DFT results

Within r2SCAN meta-GGA, GaZn2NaO4 (I-42m) is found to have a static k value of 7.